{"formula": "Na2Ag2Br3I", "sg": "C2", "xc": "r²SCAN+D3(BJ)-ATM", "remark": "doubtful: it includes the strain energy of another functional's geometry", "energy of mixing ΔE_mix (reference states: Ag4Br3I and Na4Br3I, both in space group I-42m) [meV per atom]": 2.242}